Simulation summary

When the reaction MoO2Cl2 → MoO2Cl* + Cl* at a full inhibitor layer of trichloro(propyl)silane (bound by Si(nPr)Cl3 → SiC3H7* + 3 Cl*; 2.0 per nm²) on clean Mo(110) (supercell area of 1.54 nm²) is calculated with r²SCAN+rVV10 (remark: not checked against measurements; the inhibitors move aside, over an unknown barrier), the final-state energy with products adsorbed, relative to reactants at infinite separation is -1.49 eV.
When the reaction O-H* + benzaldehyde → O-(benzaldehyde·H)* on methylated amorphous SiO2 (a model of SiOCH), with 2.8 Si-CH3 and 1.4 OH per nm² (1.45 nm² cell) is calculated with optB88-vdW//r²SCAN+rVV10 (remark: not checked against measurements; one patch of a glass that a learned potential made; the slab may have a lower form), the final-state energy with products adsorbed, relative to reactants at infinite separation is -0.65 eV.
We ran r²SCAN+rVV10//rev-vdW-DF2 on the ring-opening step cyclo[C(CH₂CH₃)(O)CCCCH]* -> CH₃CH₂C(C)(O)CHCC* on the Ru(101̄5) surface (remark: not checked against measurements) and found that its ΔE_rxn (species adsorbed separately) is -1.08 eV.